First-principles data

Compound	System	Method	Ge-Sn distance at the transition state (a bond that the reaction forms) [Å]	Ge-H distance at the transition state (a bond that the reaction forms) [Å]	Sn-H distance at the transition state (a bond that the reaction breaks) [Å]	Lower bound on the transition state's imaginary frequency [cm-1]
Ge(001)-2x1:H	reaction GeCl2(g) + H* → GeHCl2* (insertion in a surface bond) at a surface Sn atom next to Ge, 2.56 nm² slab cell	r2SCAN+rVV10	2.70	1.71	2.23	233